{"compound": "ZnInGaO4", "space_group": "R3m", "system": "As on Zn's site, ordered model, charge +3, no free-carrier scattering, 1e20 defects/cm³", "method": "PBEsol (partly with r²SCAN force constants) + T-matrix and Boltzmann transport", "remark": "the same calculation in r2SCAN missed its lab check on dopants that give free carriers; the defect's scattering is probably a little low; the real, disordered material conducts heat much less well", "average phonon-defect scattering rate at 0.5 THz [ns⁻¹]": 0.082, "average phonon-defect scattering rate at 1 THz [ns⁻¹]": 1.8}